Calculated properties

The reaction O-H* + HfCp(NMe2)3 → O-Hf(C5H5)(NMe2)2* + HNMe2 (HfCp(NMe2)3 = (cyclopentadienyl)tris(dimethylamido)hafnium) at a full inhibitor layer of trimethoxy(phenyl)silane (bound by SiPh(OMe)3 + H* → SiC8H11O2* + CH4O; 2.1 per nm²) on OH-terminated amorphous SiO2 (4.1 OH nm⁻²) (1.45 nm² cell, gas at 10 Pa) was studied in transition-state theory on HSE06-D3(BJ)//r²SCAN+rVV10 (remark: not checked against measurements; an unconfirmed saddle; one patch of a glass that a learned potential made; the slab has a lower form; with estimated vibrations), where its log10(r_net / s⁻¹) per site at 150 °C, competing reactions neglected equals -13.6, its log10(r_net / s⁻¹) per site at 250 °C, competing reactions neglected equals -12.2 and its log10(r_net / s⁻¹) per site at 350 °C, competing reactions neglected equals -11.3.

The reaction O-H* + Ru(EtCp)2 → O-Ru(EtCp)* + EtCpH (Ru(EtCp)2 = bis(ethylcyclopentadienyl)ruthenium) at a full inhibitor layer of acetic acid (bound by AcOH + OH* → C2H3O2* + H2O; 3.9 per nm²), less one molecule per cell, on amorphous Ta2O5 with 4.7 OH per nm² (1.27 nm² cell, gas at 10 Pa) was studied in transition-state theory on r²SCAN+rVV10 (remark: not checked against measurements; no saddle was found; one patch of a glass that a learned potential made; other bonds change too; the products lie above the transition state; the slab has a lower form; with estimated vibrations), where its log10(r_net / s⁻¹) per site at 150 °C, competing reactions neglected equals -13.2, its log10(r_net / s⁻¹) per site at 250 °C, competing reactions neglected equals -8.7 and its log10(r_net / s⁻¹) per site at 350 °C, competing reactions neglected equals -6.6.

Within transition-state theory on optB88-vdW//r²SCAN+rVV10, the reaction [C4H11O3P]* + Ru(PhEt)(Et-chd) → [C4H11O3P]Ru(PhEt)* + Et-chd (Ru(PhEt)(Et-chd) = (1-ethyl-1,4-cyclohexadiene)(ethylbenzene)ruthenium) at a full inhibitor layer of butylphosphonic acid (bound by BuPO3H2 → PC4H10O3* + ½ H2; 5.7 per nm²), less one molecule per cell, on bare Ru(0001) slab (1.57 nm² cell, gas at 10 Pa) (remark: not checked against measurements; from a constrained structure, not a true saddle; the final products' energy is unknown; the reference layer relaxed to a lower form; with estimated vibrations) is found to have a log10(r_net / s⁻¹) per site at 150 °C, competing reactions neglected of -43.0, a log10(r_net / s⁻¹) per site at 250 °C, competing reactions neglected of -34.8 and a log10(r_net / s⁻¹) per site at 350 °C, competing reactions neglected of -29.2.

Within transition-state theory on rev-vdW-DF2//r²SCAN+rVV10, the reaction HfCp(OMe)3 → Hf(C5H5)(OMe)2* + OMe* (HfCp(OMe)3 = (cyclopentadienyl)trimethoxohafnium) on amorphous TiO2 with 4.1 OH per nm² (1.46 nm² cell, gas at 10 Pa) (remark: this method missed its lab check on sticking probabilities; one patch of a glass that a learned potential made; the product can fall back, so it assumes a further step that takes 1 s; the saddle may be that of another motion; with estimated vibrations) is found to have a log10(r_net / s⁻¹) per site at 150 °C, competing reactions neglected of -3.8, a log10(r_net / s⁻¹) per site at 250 °C, competing reactions neglected of -6.0, a log10(r_net / s⁻¹) per site at 350 °C, competing reactions neglected of -8.1 and a log10(r_net / s⁻¹) per site at 450 °C, competing reactions neglected of -9.6.

The reaction [C4H7O]* + HfCp2Me2 → Me* + [C4H7O]Hf(C5H5)2Me* (HfCp2Me2 = bis(cyclopentadienyl)dimethylhafnium) at a full inhibitor layer of butanal (bound by butanal → C4H7O* + ½ H2; 4.0 per nm²), less one molecule per cell, on bare W(110) slab (1.48 nm² cell, gas at 10 Pa) was studied in transition-state theory on r²SCAN+rVV10 (remark: not checked against measurements; the product can fall back, so it assumes a further step that takes 1 s; with estimated vibrations), where its log10(r_net / s⁻¹) per site at 150 °C, competing reactions neglected equals -4.5, its log10(r_net / s⁻¹) per site at 250 °C, competing reactions neglected equals -4.3 and its log10(r_net / s⁻¹) per site at 350 °C, competing reactions neglected equals -4.7.

Within transition-state theory on optB88-vdW//r²SCAN+rVV10, the reaction [C2H3O2]* + HfCp2Me2 → Me* + [C2H3O2]Hf(C5H5)2Me* (HfCp2Me2 = bis(cyclopentadienyl)dimethylhafnium) at a full inhibitor layer of acetic acid (bound by AcOH + OH* → C2H3O2* + H2O; 6.7 per nm²) on OH-terminated amorphous HfO2 (6.7 OH nm⁻²) (1.19 nm² cell, gas at 10 Pa) (remark: not checked against measurements; from a constrained structure, not a true saddle; one patch of a glass that a learned potential made; the product can fall back, so it assumes a further step that takes 1 s; with estimated vibrations) is found to have a log10(r_net / s⁻¹) per site at 150 °C, competing reactions neglected of -24.7, a log10(r_net / s⁻¹) per site at 250 °C, competing reactions neglected of -23.0 and a log10(r_net / s⁻¹) per site at 350 °C, competing reactions neglected of -21.8.

The reaction O-H* + MoO2Cl2 → O-MoO2Cl* + HCl at a full inhibitor layer of (diethylamino)trimethylsilane (bound by SiMe3(NEt2) + H* → SiC3H9* + C4H11N; 2.7 per nm²) on OH-terminated amorphous Al2O3 (7.2 OH nm⁻²) (1.11 nm² cell, gas at 10 Pa) was studied in transition-state theory on optB88-vdW//r²SCAN+rVV10 (remark: not checked against measurements; one patch of a glass that a learned potential made; the slab has a lower form; with estimated vibrations), where its log10(r_net / s⁻¹) per site at 250 °C, competing reactions neglected equals -1.9, its log10(r_net / s⁻¹) per site at 400 °C, competing reactions neglected equals -1.8 and its log10(r_net / s⁻¹) per site at 550 °C, competing reactions neglected equals -1.6.

The reaction [C4H10N]* + Ru(EtCp)2 → EtCp* + [C4H10N]Ru(EtCp) (Ru(EtCp)2 = bis(ethylcyclopentadienyl)ruthenium) at a full inhibitor layer of butylamine (bound by BuNH2 → C4H10N* + ½ H2; 6.1 per nm²), less one molecule per cell, on bare Cu(111) slab (1.48 nm² cell, gas at 10 Pa) was studied in transition-state theory on rev-vdW-DF2//r²SCAN+rVV10 (remark: not checked against measurements; a higher saddle may lie on the way; an inhibitor lifts off the surface, over an unknown barrier; from a constrained structure, not a true saddle; includes a rearrangement of the surface; the reference layer relaxed to a lower form; the top may be a constrained point on the way into the layer; with estimated vibrations), where its log10(r_net / s⁻¹) per site at 150 °C, competing reactions neglected equals -28.8, its log10(r_net / s⁻¹) per site at 250 °C, competing reactions neglected equals -22.6 and its log10(r_net / s⁻¹) per site at 350 °C, competing reactions neglected equals -18.4.

Within transition-state theory on ωB97M-V//r²SCAN+rVV10, the reaction Ru(tmm)(CO)3 → Ru(tmm)(CO)2* + CO (Ru(tmm)(CO)3 = tricarbonyl(trimethylenemethane)ruthenium) at a full inhibitor layer of benzotriazole (bound by benzotriazole + NH2* → C6H4N3* + NH3; 3.4 per nm²) on a-Si3N4 with an areal density of 4.3 per nm² for NH2 and 4.3 per nm² for NH (1.16 nm² cell, gas at 10 Pa) (remark: not checked against measurements; from a constrained structure, not a true saddle; its edge-sharing tetrahedra may be unusually reactive; one patch of a glass that a learned potential made; the final products' energy is unknown; the slab has a lower form; with estimated vibrations) is found to have a log10(r_net / s⁻¹) per site at 150 °C, competing reactions neglected of -32.3, a log10(r_net / s⁻¹) per site at 250 °C, competing reactions neglected of -26.2 and a log10(r_net / s⁻¹) per site at 350 °C, competing reactions neglected of -22.0.

Within transition-state theory on rev-vdW-DF2//r²SCAN+rVV10, the reaction MoOCl4 → MoOCl3* + Cl* at a full inhibitor layer of butanethiol (bound by BuSH → C4H9S* + ½ H2; 5.6 per nm²), less one molecule per cell, on TiN (100), bare (1.78 nm² cell, gas at 10 Pa) (remark: not checked against measurements; from a constrained structure, not a true saddle; other bonds change too; the adsorbed precursor is ionized, so this holds only at about one per cell; the inhibitors move aside, over an unknown barrier; the product can fall back, so it assumes a further step that takes 1 s; the reference layer relaxed to a lower form; the top may be a constrained point on the way into the layer; with estimated vibrations) is found to have a log10(r_net / s⁻¹) per site at 250 °C, competing reactions neglected of -1.8, a log10(r_net / s⁻¹) per site at 400 °C, competing reactions neglected of -4.6 and a log10(r_net / s⁻¹) per site at 550 °C, competing reactions neglected of -6.4.

Within transition-state theory on r²SCAN+rVV10, the reaction O-H* + MoO2Cl2 → O-MoO2Cl* + HCl at a full inhibitor layer of 3-hexyne (bound by hexyne + H* → C6H11*; 2.7 per nm²), less one molecule per cell, on amorphous MoO3 with 4.1 OH per nm² (a model of molybdenum's native oxide) (1.46 nm² cell, gas at 10 Pa) (remark: not checked against measurements; from a constrained structure, not a true saddle; one patch of a glass that a learned potential made; the products lie above the transition state; with estimated vibrations) is found to have a log10(r_net / s⁻¹) per site at 250 °C, competing reactions neglected of -1.2, a log10(r_net / s⁻¹) per site at 400 °C, competing reactions neglected of -1.0 and a log10(r_net / s⁻¹) per site at 550 °C, competing reactions neglected of -1.0.

Within transition-state theory on rev-vdW-DF2//r²SCAN+rVV10, the reaction Si-H* + Si3H8 → Si-SiH2(SiH3)* + SiH4 on 2×1-reconstructed Si(100) with both atoms of each dimer terminated by one H apiece (1.18 nm² cell, gas at 10 Pa) (remark: this method missed its lab check on sticking probabilities; with estimated vibrations) is found to have a log10(r_net / s⁻¹) per site at 150 °C, competing reactions neglected of -21.6, a log10(r_net / s⁻¹) per site at 250 °C, competing reactions neglected of -17.7, a log10(r_net / s⁻¹) per site at 350 °C, competing reactions neglected of -15.0 and a log10(r_net / s⁻¹) per site at 450 °C, competing reactions neglected of -13.0.